{"compound": "interstitial H near the polar-face SiO2/4H-SiC interfaces, model 3", "system": "d = 4.9 Å into 4H-SiC, interface 1, 4H-SiC (0001) (Si face)/SiO2, q = +1: bonded to 1 C + 1 Si, q = -1: bonded to 3 Si", "method": "HSE", "remark": "one site in one model; a metastable level; this method missed its lab check", "trap energy ET − EV for the +1/0 transition, with EV of 4H-SiC [eV]": 2.43, "EC − E(+1/0) for 4H-SiC [eV]": 0.70, "thermodynamic transition level ε(+1/0) relative to the valence band maximum of amorphous SiO2 [eV]": 4.89, "separation between the amorphous SiO2 conduction-band edge and the +1/0 trap level, EC − Et [eV]": 2.59, "trap energy ET − EV for the 0/-1 transition, with EV of 4H-SiC [eV]": 1.24, "EC − E(0/-1) for 4H-SiC [eV]": 1.90}